At the DFT-r2SCAN level, Si on Pt's site at the intrinsic stacking fault on (111) in Pt (Fm-3m) (remark: this method missed its lab check; a lower structure may be missing) shows a change in the fault energy per 1% of sites (estimated for a dilute random solution) of -8.5 mJ/m².